DFT results

C18H10F3NO6S4 (P-1), at p = 2 GPa / r²SCAN+D3(BJ) (remark: doubtful: the cell isn't fully relaxed) / calculated smallest direct gap 1.079 eV
Pb4MgS3Se2 (I4mm), under +1.5% shear between [100] and [001] / SCAN+rVV10 (remark: doubtful: the cells may differ in a second way, such as a distortion that only some of them made, so their differences needn't come from the stated change) / calculated smallest direct gap 0.918 eV
LaYTa2O8 (C2), (001)-plane biaxial strain: +2% / MACE-MPA-0 (machine-learned potential) / volume 14 Å³ per atom
Ti3Si5C8 (P3m1) / MACE-MPA-0 (machine-learned potential) / lowest optical phonon at the zone centre (negative if imaginary) 68.14 cm⁻¹